Computed values

Task: estimate the TASK result for a Ga vacancy near the interface between Al2O3 and As-terminated In0.5Ga0.5As(001) (8.4 Å into the In0.5Ga0.5As from interface 2, lower As-terminated (001) In0.5Ga0.5As surface against Al2O3, 4 As nearest neighbours) (remark: one site in one model; a metastable level in HSE06; the same calculation in HSE06 missed its lab check).
Answer: thermodynamic charge-state transition energy (-1/-2) from the valence band top of In0.5Ga0.5As 0.08 eV and thermodynamic charge-state transition energy (-2/-3) from the valence band top of In0.5Ga0.5As 0.50 eV